Simulation summary

At the DFT-PBEsol level, tetragonal CrHf4 [I4/m] (remark: without LO-TO splitting) shows a highest optical phonon frequency at Γ of 220 cm^-1.
According to DFT-HSE06, rhombohedral AlBiF6 [R-3] (16 GPa) has an atomic volume of 11.0 A^3/atom.
At the DFT-HSE06 level, trigonal BaIrO6Sn [P312] (remark: not the ground state) shows an elastic tensor component C44 of 31.93 GPa, a maximum local spin moment of 1.391 Bohr magnetons, a VRH Poisson's ratio of 0.323, a speed of sound (longitudinal, polycrystalline) of 4.714 km/s, a polycrystalline transverse sound velocity of 2.410 km/s and a θ_D from the mean sound velocity of 320.9 K.
At the DFT (LDA) level, cubic CuIr2Pt [Fm-3m] shows a softest optical mode frequency at q = 0 (negative if unstable) of 80.05 cm^-1.